Relaxed structures from a DFT study of Fe on Ga's site at the Ga core of the 30° Shockley partial in GaSb (F-43m)

They can include metastable forms and reference structures, such as a clean host or a free molecule. Learned potentials proposed many of the starting structures, and made any amorphous part.

The defect in the dipole's cell (FeGa287Sb288, charge -1, net moment 4 μB), relaxed in r2SCAN:
576
Lattice="23.1983 -21.2788 1.0439 21.9976 21.2788 -0.9209 0 0 17.3492" pbc="T T T"
Sb 13.517 10.189 -0.395
Ga 16.043 11.069 -0.251
Ga 31.076 11.064 -0.31
Sb 18.606 6.64 -0.2
Sb 26.132 6.621 -0.164
Ga 21.118 7.514 -0.164
Ga 28.627 7.5 -0.22
Sb 21.086 10.169 -0.177
Sb 28.593 10.153 -0.225
Ga 23.593 11.047 -0.17
Sb 16.061 13.729 -0.229
Ga 26.091 14.587 -0.162
Ga 18.674 3.987 -0.129
Ga 26.206 3.967 -0.107
Sb 23.592 13.704 -0.132
Ga 18.583 14.604 -0.143
Sb 26.12 17.243 -0.082
Ga 23.831 0.43 0.048
Sb 18.648 17.261 -0.047
Ga 21.168 18.149 -0.024
Sb 14.019 -0.48 0.149
Ga 16.462 0.453 0.056
Ga 14.037 -3.143 0.305
Ga 29.067 -3.102 0.253
Sb 34.247 -3.861 0.374
Ga 11.61 -6.827 0.504
Ga 34.19 -6.53 0.509
Sb 11.628 -4.213 0.51
Sb 9.079 -7.583 0.643
Ga 6.607 -3.131 0.775
Fe 36.724 -3.015 0.911
Sb 6.65 -0.452 0.936
Ga 4.212 0.48 1.05
Sb 44.589 -0.461 1.189
Ga 42.107 0.435 1.257
Sb 4.566 3.122 1.308
Ga 7.121 3.993 1.375
Sb 36.963 -0.447 1.493
Sb 7.181 6.654 1.476
Ga 37.32 4.055 1.631
Sb 37.355 6.694 1.666
Ga 9.718 7.511 1.687
Ga 12.259 11.128 1.741
Sb 12.361 3.048 1.829
Sb 34.833 3.225 1.835
Ga 32.364 7.561 1.803
Sb 32.342 10.201 1.83
Ga 14.867 3.982 1.945
Sb 14.812 6.641 1.858
Sb 29.89 6.63 1.938
Sb 17.311 10.181 1.93
Sb 10.368 -0.673 2.005
Ga 29.955 3.973 2.004
Sb 22.376 6.625 2.013
Ga 17.331 7.523 1.953
Ga 24.878 7.503 2.005
Sb 24.843 10.157 1.994
Ga 27.342 11.035 1.952
Ga 19.827 11.059 1.989
Sb 19.838 13.716 2.026
Sb 27.332 13.687 1.986
Ga 22.348 14.597 2.049
Sb 32.55 -0.435 2.131
Sb 19.944 3.092 2.064
Sb 27.468 3.084 2.064
Ga 22.447 3.971 2.075
Sb 22.4 17.254 2.138
Ga 24.905 18.15 2.115
Sb 25.135 -0.456 2.207
Ga 20.098 0.443 2.239
Ga 27.63 0.429 2.163
Sb 17.61 -0.448 2.286
Ga 12.736 0.441 2.261
Sb 20.259 -18.173 2.391
Ga 22.76 -17.27 2.354
Sb 22.831 -14.613 2.433
Ga 25.341 -13.726 2.442
Ga 22.83 -6.641 2.437
Sb 22.77 -3.987 2.366
Ga 17.754 -3.101 2.393
Ga 25.273 -3.108 2.368
Ga 17.847 -13.707 2.501
Sb 17.853 -11.057 2.524
Sb 25.368 -11.067 2.471
Ga 20.35 -10.176 2.474
Ga 27.883 -10.185 2.515
Sb 20.328 -7.523 2.455
Sb 27.879 -7.526 2.486
Ga 15.314 -6.661 2.537
Sb 15.273 -4.006 2.482
Sb 30.361 -3.975 2.464
Ga 32.885 -3.066 2.479
Ga 30.396 -6.634 2.561
Ga 10.337 -3.262 2.616
Sb 32.946 -11.088 2.677
Ga 12.85 -10.222 2.665
Sb 12.835 -7.579 2.696
Sb 35.484 -7.472 2.711
Ga 34.848 0.711 2.66
Ga 7.825 -6.715 2.829
Sb 7.842 -4.071 2.889
Ga 38.015 -6.588 2.967
Sb 38.059 -3.927 2.997
Ga 8.111 0.455 2.995
Ga 40.598 -3.14 3.192
Sb 3.049 -0.46 3.223
Ga 0.573 0.452 3.291
Sb 40.886 -0.476 3.419
Ga 38.428 0.427 3.533
Sb 8.432 3.071 3.529
Sb 38.544 3.108 3.754
Ga 10.999 3.891 3.92
Sb 10.996 6.581 3.888
Ga 36.112 7.56 3.853
Sb 13.518 10.193 3.938
Ga 33.63 4.172 3.994
Sb 33.59 6.78 3.987
Ga 13.516 7.514 3.998
Ga 31.094 11.053 4.024
Sb 18.6 6.632 4.138
Ga 28.638 7.513 4.112
Sb 28.599 10.165 4.11
Ga 16.04 11.079 4.083
Sb 16.056 13.744 4.103
Sb 16.152 3.093 4.158
Sb 31.214 3.086 4.158
Ga 18.668 3.976 4.212
Ga 26.209 3.966 4.227
Sb 26.144 6.622 4.17
Ga 21.112 7.511 4.174
Sb 21.087 10.167 4.158
Ga 23.595 11.049 4.167
Sb 23.604 13.707 4.203
Ga 18.583 14.603 4.201
Ga 26.107 14.594 4.174
Ga 31.29 0.401 4.301
Sb 23.716 3.086 4.253
Sb 18.653 17.259 4.306
Sb 26.157 17.254 4.251
Ga 21.165 18.151 4.328
Sb 21.396 -0.45 4.392
Sb 28.814 -0.458 4.386
Ga 16.294 0.448 4.425
Ga 23.883 0.435 4.368
Sb 23.997 -18.162 4.516
Ga 26.518 -17.261 4.528
Ga 21.51 -3.103 4.525
Sb 13.792 -0.474 4.543
Ga 19.027 -17.266 4.58
Sb 19.086 -14.609 4.65
Sb 26.595 -14.604 4.614
Ga 21.584 -13.721 4.611
Sb 21.6 -11.064 4.64
Ga 24.106 -10.181 4.636
Sb 24.089 -7.526 4.615
Ga 19.076 -6.643 4.626
Ga 26.6 -6.649 4.64
Sb 19.018 -3.991 4.56
Sb 26.546 -3.995 4.56
Ga 14.009 -3.124 4.645
Ga 29.056 -3.104 4.595
Ga 29.119 -13.721 4.678
Sb 29.159 -11.057 4.698
Ga 16.605 -10.181 4.704
Sb 16.582 -7.532 4.691
Sb 34.27 -3.867 4.738
Sb 14.119 -11.085 4.8
Ga 31.685 -10.169 4.817
Sb 31.705 -7.494 4.756
Ga 11.547 -6.652 4.85
Ga 34.229 -6.549 4.846
Sb 11.523 -3.981 4.863
Sb 9.073 -7.577 4.98
Ga 6.668 -3.143 5.106
Ga 36.864 -3.09 5.215
Sb 6.916 -0.476 5.212
Ga 34.903 0.703 5.174
Ga 4.415 0.453 5.34
Sb 44.512 -0.459 5.562
Ga 42.032 0.447 5.641
Sb 4.594 3.111 5.634
Sb 37.184 -0.464 5.706
Ga 7.136 3.984 5.693
Sb 7.192 6.648 5.801
Ga 37.345 4.068 5.935
Sb 37.363 6.703 6.003
Ga 9.724 7.507 6.017
Sb 34.876 3.201 6.085
Ga 12.259 11.111 6.081
Sb 12.321 3.029 6.185
Sb 14.799 6.625 6.199
Ga 32.355 7.574 6.189
Sb 32.339 10.211 6.19
Ga 14.847 3.958 6.29
Ga 29.944 3.979 6.304
Sb 22.379 6.624 6.347
Sb 29.883 6.635 6.277
Ga 17.322 7.512 6.289
Ga 24.881 7.501 6.337
Sb 17.308 10.173 6.26
Sb 24.843 10.154 6.33
Ga 19.827 11.048 6.325
Ga 27.341 11.031 6.291
Sb 27.327 13.681 6.331
Sb 32.751 -0.38 6.41
Sb 19.95 3.091 6.398
Sb 27.46 3.085 6.404
Ga 22.451 3.971 6.411
Sb 19.845 13.705 6.36
Ga 22.356 14.594 6.381
Ga 24.922 18.155 6.442
Ga 20.125 0.443 6.534
Ga 27.581 0.43 6.545
Sb 22.418 17.252 6.469
Sb 17.644 -0.453 6.556
Sb 25.1 -0.458 6.573
Sb 20.249 -18.165 6.735
Ga 22.755 -17.266 6.698
Sb 22.767 -3.988 6.709
Ga 17.755 -3.106 6.717
Ga 25.27 -3.11 6.708
Sb 22.828 -14.608 6.773
Ga 17.856 -13.704 6.833
Ga 25.337 -13.716 6.782
Sb 25.37 -11.058 6.809
Ga 20.352 -10.175 6.815
Sb 20.326 -7.522 6.799
Sb 27.89 -7.515 6.823
Ga 22.827 -6.642 6.779
Sb 15.275 -4.011 6.801
Sb 30.385 -3.955 6.795
Ga 32.909 -3.02 6.824
Ga 12.568 0.425 6.762
Sb 17.855 -11.055 6.865
Ga 27.888 -10.175 6.855
Ga 15.319 -6.664 6.862
Ga 30.412 -6.62 6.896
Sb 32.946 -11.092 7.013
Ga 12.849 -10.224 6.967
Sb 12.838 -7.584 6.961
Sb 35.475 -7.491 7.066
Ga 10.306 -3.258 7.142
Ga 7.82 -6.726 7.174
Ga 38.009 -6.641 7.322
Sb 7.818 -4.086 7.263
Sb 38.049 -3.979 7.438
Ga 40.593 -3.117 7.525
Sb 3.108 -0.452 7.485
Ga 7.937 0.48 7.501
Ga 0.63 0.455 7.571
Sb 10.29 -0.666 7.754
Sb 40.767 -0.451 7.806
Sb 8.393 3.092 7.886
Ga 38.275 0.478 7.954
Sb 38.511 3.139 8.098
Sb 10.985 6.586 8.231
Ga 36.108 7.566 8.191
Ga 10.976 3.9 8.27
Ga 33.645 4.006 8.306
Sb 33.625 6.664 8.312
Ga 13.51 7.509 8.337
Sb 13.517 10.185 8.279
Sb 28.593 10.153 8.45
Ga 16.046 11.056 8.42
Ga 31.075 11.064 8.367
Sb 16.071 13.719 8.445
Sb 16.171 3.09 8.493
Sb 31.179 3.115 8.485
Ga 18.675 3.984 8.544
Sb 18.608 6.636 8.471
Sb 26.131 6.621 8.51
Ga 21.119 7.511 8.51
Ga 28.627 7.5 8.454
Sb 21.088 10.166 8.497
Ga 23.595 11.045 8.504
Sb 23.595 13.702 8.543
Ga 18.594 14.596 8.53
Ga 26.094 14.586 8.513
Ga 31.411 0.47 8.554
Sb 23.71 3.083 8.593
Ga 26.205 3.968 8.567
Sb 26.124 17.242 8.596
Sb 18.659 17.254 8.628
Sb 21.34 -0.451 8.743
Sb 28.915 -0.448 8.686
Ga 23.83 0.43 8.721
Ga 16.462 0.452 8.73
Ga 21.18 18.151 8.654
Sb 24.01 -18.162 8.845
Sb 14.019 -0.48 8.823
Ga 19.017 -17.271 8.926
Ga 26.53 -17.263 8.854
Sb 26.601 -14.606 8.942
Sb 19.001 -3.988 8.898
Sb 26.557 -3.986 8.894
Ga 21.494 -3.103 8.862
Ga 29.072 -3.099 8.927
Sb 19.078 -14.612 8.991
Ga 21.579 -13.724 8.951
Ga 29.126 -13.733 9.008
Sb 21.602 -11.067 8.978
Sb 29.159 -11.066 9.033
Ga 16.592 -10.186 9.043
Ga 24.108 -10.181 8.975
Sb 16.565 -7.533 9.032
Sb 24.096 -7.524 8.952
Ga 19.06 -6.642 8.965
Ga 26.608 -6.643 8.975
Ga 14.037 -3.143 8.979
Sb 14.094 -11.064 9.139
Sb 31.695 -7.499 9.098
Sb 34.23 -3.874 9.096
Ga 31.683 -10.176 9.155
Ga 11.61 -6.827 9.179
Ga 34.217 -6.56 9.198
Sb 11.628 -4.214 9.185
Sb 9.079 -7.582 9.319
Ga 6.61 -3.131 9.451
Ga 36.779 -3.042 9.604
Sb 6.65 -0.453 9.612
Ga 4.212 0.48 9.726
Sb 44.594 -0.46 9.864
Ga 42.115 0.44 9.933
Sb 4.566 3.121 9.983
Ga 7.121 3.991 10.05
Sb 36.942 -0.398 10.1
Sb 7.179 6.652 10.151
Ga 37.318 4.048 10.31
Sb 37.353 6.688 10.341
Ga 9.716 7.505 10.362
Ga 12.258 11.103 10.421
Sb 12.36 3.047 10.503
Sb 34.833 3.21 10.508
Sb 14.812 6.638 10.532
Ga 32.362 7.561 10.48
Sb 32.341 10.201 10.506
Ga 14.867 3.979 10.619
Sb 29.888 6.631 10.613
Ga 17.333 7.515 10.624
Sb 17.315 10.17 10.6
Ga 27.342 11.035 10.627
Sb 10.368 -0.673 10.681
Sb 19.944 3.092 10.738
Sb 27.465 3.085 10.738
Ga 22.447 3.97 10.75
Ga 29.951 3.974 10.68
Sb 22.376 6.624 10.688
Ga 24.878 7.502 10.68
Sb 24.844 10.156 10.669
Ga 19.829 11.053 10.662
Sb 19.842 13.711 10.703
Sb 27.333 13.686 10.662
Ga 22.351 14.595 10.722
Sb 32.523 -0.441 10.807
Ga 27.624 0.431 10.839
Sb 22.401 17.252 10.817
Ga 24.907 18.149 10.791
Sb 25.13 -0.456 10.881
Ga 12.736 0.44 10.936
Ga 20.098 0.443 10.913
Ga 22.763 -17.27 11.03
Sb 22.766 -3.988 11.038
Ga 25.268 -3.109 11.038
Sb 17.61 -0.448 10.96
Sb 20.261 -18.171 11.067
Sb 22.831 -14.613 11.108
Ga 25.341 -13.726 11.116
Sb 25.367 -11.068 11.146
Ga 20.349 -10.178 11.149
Sb 20.327 -7.525 11.129
Ga 22.828 -6.642 11.11
Sb 30.354 -3.979 11.141
Ga 17.753 -3.101 11.068
Ga 17.847 -13.712 11.176
Sb 17.851 -11.061 11.199
Ga 27.883 -10.186 11.19
Sb 27.877 -7.528 11.161
Ga 15.313 -6.661 11.212
Ga 30.394 -6.639 11.242
Sb 15.273 -4.006 11.157
Ga 32.87 -3.061 11.202
Ga 12.849 -10.221 11.342
Ga 10.338 -3.262 11.292
Sb 32.942 -11.095 11.354
Sb 12.834 -7.579 11.372
Sb 35.477 -7.499 11.406
Ga 34.815 0.696 11.351
Ga 7.826 -6.714 11.505
Ga 38.014 -6.655 11.648
Sb 7.844 -4.071 11.565
Sb 38.059 -3.996 11.747
Ga 8.111 0.454 11.67
Ga 40.608 -3.136 11.852
Sb 3.047 -0.46 11.899
Ga 0.57 0.45 11.97
Sb 40.886 -0.479 12.089
Ga 38.414 0.377 12.214
Sb 8.432 3.069 12.204
Sb 38.536 3.075 12.423
Ga 36.112 7.554 12.53
Ga 10.998 3.888 12.595
Sb 10.995 6.577 12.564
Sb 13.516 10.181 12.62
Ga 33.629 4.16 12.67
Sb 33.591 6.77 12.66
Ga 13.515 7.505 12.674
Ga 31.094 11.054 12.7
Sb 16.152 3.093 12.833
Sb 31.209 3.084 12.833
Sb 18.599 6.631 12.813
Sb 26.143 6.622 12.845
Ga 21.112 7.51 12.849
Ga 28.637 7.514 12.788
Sb 21.087 10.166 12.834
Sb 28.599 10.165 12.786
Ga 23.594 11.048 12.841
Ga 16.043 11.054 12.755
Sb 16.063 13.711 12.782
Ga 26.107 14.593 12.849
Sb 23.715 3.085 12.929
Ga 18.668 3.976 12.887
Ga 26.208 3.966 12.903
Sb 23.603 13.706 12.879
Ga 18.581 14.596 12.874
Sb 26.158 17.253 12.927
Ga 23.882 0.434 13.044
Ga 31.279 0.401 12.987
Sb 18.63 17.252 12.986
Ga 21.149 18.146 12.999
Sb 21.395 -0.45 13.068
Sb 28.805 -0.46 13.061
Ga 16.294 0.448 13.1
Sb 23.995 -18.164 13.193
Ga 26.516 -17.263 13.204
Sb 19.018 -3.992 13.234
Sb 26.532 -3.999 13.229
Ga 21.509 -3.103 13.199
Sb 13.793 -0.474 13.218
Ga 19.017 -17.281 13.257
Sb 19.08 -14.62 13.326
Sb 26.593 -14.606 13.289
Ga 21.579 -13.728 13.286
Sb 21.596 -11.07 13.315
Ga 24.101 -10.186 13.31
Sb 24.084 -7.53 13.289
Ga 26.594 -6.653 13.313
Ga 19.075 -6.645 13.3
Ga 14.01 -3.124 13.32
Ga 29.036 -3.107 13.266
Ga 29.117 -13.724 13.353
Sb 29.155 -11.061 13.373
Ga 16.604 -10.183 13.379
Sb 16.582 -7.534 13.366
Sb 31.698 -7.501 13.435
Sb 34.245 -3.878 13.44
Sb 14.118 -11.09 13.475
Ga 31.681 -10.176 13.495
Ga 11.547 -6.651 13.525
Ga 34.222 -6.562 13.54
Sb 11.524 -3.98 13.538
Sb 9.072 -7.576 13.656
Ga 6.668 -3.143 13.781
Ga 36.834 -3.116 13.948
Sb 6.915 -0.477 13.888
Ga 34.903 0.674 13.865
Ga 4.413 0.451 14.016
Sb 44.501 -0.463 14.238
Ga 42.017 0.436 14.332
Sb 4.593 3.109 14.309
Sb 37.184 -0.486 14.403
Ga 7.134 3.982 14.368
Sb 7.19 6.645 14.476
Ga 37.344 4.049 14.609
Sb 37.362 6.689 14.675
Ga 9.722 7.503 14.693
Sb 34.874 3.182 14.758
Ga 12.254 11.11 14.758
Sb 12.321 3.029 14.861
Sb 14.799 6.623 14.876
Ga 32.356 7.572 14.861
Sb 17.307 10.172 14.941
Sb 32.34 10.209 14.863
Ga 14.848 3.958 14.965
Ga 29.943 3.978 14.981
Sb 22.378 6.625 15.023
Sb 29.882 6.635 14.952
Ga 17.322 7.512 14.966
Ga 24.88 7.501 15.012
Sb 24.842 10.155 15.006
Ga 27.34 11.031 14.967
Ga 19.825 11.051 14.999
Sb 19.841 13.707 15.038
Sb 27.326 13.681 15.006
Sb 32.738 -0.405 15.082
Sb 19.95 3.092 15.074
Sb 27.459 3.084 15.08
Ga 22.451 3.971 15.087
Ga 22.351 14.594 15.055
Sb 22.409 17.252 15.141
Ga 24.915 18.155 15.113
Sb 17.644 -0.453 15.231
Sb 25.099 -0.459 15.249
Ga 20.125 0.443 15.21
Ga 27.581 0.429 15.225
Sb 20.242 -18.174 15.413
Ga 22.748 -17.271 15.373
Sb 22.823 -14.613 15.448
Sb 22.765 -3.99 15.384
Ga 17.756 -3.106 15.392
Ga 25.267 -3.111 15.384
Ga 12.568 0.425 15.437
Ga 17.852 -13.71 15.508
Ga 25.332 -13.721 15.456
Sb 17.853 -11.059 15.539
Sb 25.365 -11.063 15.483
Ga 20.35 -10.178 15.49
Ga 27.881 -10.182 15.529
Sb 20.325 -7.524 15.474
Sb 27.88 -7.522 15.496
Ga 15.32 -6.664 15.537
Ga 22.826 -6.644 15.453
Sb 15.276 -4.011 15.476
Sb 30.352 -3.965 15.457
Ga 32.866 -3.051 15.532
Ga 12.849 -10.225 15.641
Sb 12.838 -7.584 15.635
Ga 30.397 -6.627 15.572
Sb 32.943 -11.098 15.69
Sb 35.475 -7.497 15.749
Ga 7.819 -6.726 15.849
Ga 10.306 -3.258 15.817
Sb 7.818 -4.086 15.938
Ga 38.014 -6.637 15.976
Sb 37.997 -4.004 16.169
Ga 40.539 -3.14 16.202
Sb 3.103 -0.453 16.159
Ga 0.624 0.451 16.246
Ga 7.937 0.481 16.176
Sb 10.29 -0.665 16.428
Sb 40.744 -0.468 16.488
Sb 8.393 3.093 16.561
Ga 38.25 0.462 16.686
Sb 38.509 3.132 16.775
Ga 10.976 3.901 16.945
Sb 10.985 6.587 16.906
Ga 36.11 7.563 16.863
Ga 33.646 4.005 16.978
Sb 33.626 6.663 16.983
Ga 13.51 7.513 17.013
Ga 31.423 0.467 17.234
Sb 16.171 3.09 17.168
Sb 31.18 3.112 17.158
Sb 23.711 3.083 17.269
Sb 21.34 -0.451 17.419
Sb 28.923 -0.45 17.361
Sb 24.007 -18.165 17.52
Ga 26.526 -17.266 17.529
Ga 21.496 -3.103 17.539
Ga 19.011 -17.271 17.602
Sb 26.597 -14.61 17.617
Ga 21.577 -13.724 17.626
Ga 24.107 -10.181 17.65
Sb 24.095 -7.525 17.627
Ga 19.061 -6.642 17.64
Sb 19.002 -3.988 17.574
Sb 26.553 -3.986 17.57
Sb 19.077 -14.612 17.667
Ga 29.122 -13.736 17.683
Sb 21.601 -11.067 17.653
Sb 29.153 -11.071 17.707
Ga 16.592 -10.186 17.716
Sb 16.566 -7.533 17.707
Ga 26.606 -6.643 17.65
Sb 14.095 -11.066 17.811
Ga 31.675 -10.18 17.828
Sb 31.686 -7.508 17.768
